Computed values

Crystal, Space group, Theory, Remark, Highest optical phonon frequency at Γ [cm-1]
Sn7C3, Cm, PET-OMAD-S (machine-learned potential), without LO-TO splitting, 1495
CuNa2SbS4, Amm2, MACE-MPA-0 (machine-learned potential), doubtful: it relaxed to a cell whose proportions differ from the given one's by over 8%; without LO-TO splitting, 305
RhLi4O4, I4/m, HSE06, without LO-TO splitting, 710
YHgPb, P63mc, PBEsol, without LO-TO splitting, 165